First-principles data

r²SCAN gives monoclinic ordered Hf0.5Zr1.5TiN2 (Cm, monoclinic) a D(E) averaged from about 0.4 eV below to about 0.4 eV above EF of 0.409 states/eV per atom and a ΔE_mix vs. C2/m Zr2TiN2 and C2/m Hf2TiN2 of -0.795 meV atom⁻¹.